Calculated properties

r2SCAN+rVV10 gives the reaction BH* → B* + H* (decomposition of an adsorbed fragment; the group's H moves to a surface Si atom that is two bonds from its site) bridging the two atoms of one dimer (Si and Si) on otherwise clean Si0.5Ge0.5(001)-(2×1) strained to the Si lattice constant (−2.0%) (slab model with a 2.36 nm² lateral cell) (remark: one random arrangement of the alloy) a H-Si internuclear distance across the new bond in the optimized product structure of 1.49 angstrom.